DFT results

compound  symmetry  method  result
tetragonal intermetallic Zn2GaSn  I-42d, No. 122  r²SCAN  avg. Bader vol. (Zn) 17.5 Å3; avg. Bader vol. (Ga) 19.2 Å3; avg. Bader vol. (Sn) 26.8 Å3
Cs3Bi2Cl9  P-3m1  r2SCAN+rVV10  avg. Bader vol. (Cs) 39.3 Å3; avg. Bader vol. (Bi) 19.8 Å3; avg. Bader vol. (Cl) 33.8 Å3
tetragonal strontium platinum silver silicide (Sr2Pt3AgSi4)  P-4m2, No. 115  r²SCAN  avg. Bader vol. (Sr) 16.9 Å3; avg. Bader vol. (Pt) 25.3 Å3; avg. Bader vol. (Ag) 19.1 Å3; avg. Bader vol. (Si) 14.5 Å3
tetragonal intermetallic LaIrPtAl2  P4/nmm, No. 129  r²SCAN  avg. Bader vol. (La) 20.7 Å3; avg. Bader vol. (Ir) 26.5 Å3; avg. Bader vol. (Pt) 34.5 Å3; avg. Bader vol. (Al) 7.0 Å3
orthorhombic intermetallic Sr3In2Al2  Immm, No. 71  r²SCAN  avg. Bader vol. (Sr) 23.2 Å3; avg. Bader vol. (In) 50.2 Å3; avg. Bader vol. (Al) 29.1 Å3
orthorhombic intermetallic LuNi  Pnma, No. 62  r²SCAN  avg. Bader vol. (Lu) 16.0 Å3; avg. Bader vol. (Ni) 20.9 Å3
tetragonal lanthanum iridium zinc phosphide (La2Ir4ZnP3)  P-4m2, No. 115  r²SCAN  avg. Bader vol. (La) 19.0 Å3; avg. Bader vol. (Ir) 19.5 Å3; avg. Bader vol. (Zn) 11.5 Å3; avg. Bader vol. (P) 14.8 Å3
monoclinic potassium magnesium neptunium sulfide (K2MgNp2S6)  C2/m, No. 12  r2SCAN+rVV10  avg. Bader vol. (K) 21.8 Å3; avg. Bader vol. (Mg) 6.1 Å3; avg. Bader vol. (Np) 19.0 Å3; avg. Bader vol. (S) 33.6 Å3